Computed values

We ran r²SCAN-L on a neutral molybdenum vacancy (VMo) (site 4 of 5) in Mo7TaN8 (Cm) (32-atom host supercell, chemical potentials taken from the elemental phases) (remark: doubtful: it includes the strain energy of another functional's geometry) and found that its formation enthalpy is 0.8 eV.
When a neutral cadmium vacancy (VCd) (site 3 of 5) in Cd5PbS6 (Pm) (24-atom host supercell, chemical potentials taken from the elemental phases) is calculated with LDA (remark: doubtful: it includes the strain energy of another functional's geometry), the formation enthalpy is 3.1 eV.
When neutral interstitial carbon (C_i) in PtCr2WN (P4/mmm) (40-atom host supercell, chemical potentials taken from the elemental phases) is calculated with SevenNet-0 (machine-learned potential), the formation enthalpy is -0.3 eV.
When a neutral copper vacancy (VCu) (site 3 of 4) in InCu3Ag (P-1) (30-atom host supercell, chemical potentials taken from the elemental phases) is calculated with optPBE-vdW (remark: doubtful: it includes the strain energy of another functional's geometry), the formation enthalpy is 0.3 eV.